Computed values

According to HSE06 hybrid DFT, the (11-20) surface of InAlSbAs (space group P3m1) (thickness t = 8.6 Å) has a calculated electronic band gap of 1.80 eV. According to HSE06 hybrid DFT, perovskite ScVO3 has a calculated electronic band gap of 2.42 eV. At the TM level, CuCdHgAlSe4 (space group I-4) shows a calculated electronic band gap of 0.32 eV. According to HSE06+D3, a two-dimensional structure of ordered In0.875Ga0.125Se (space group R3m) (2 monolayers) has a calculated electronic band gap of 1.83 eV.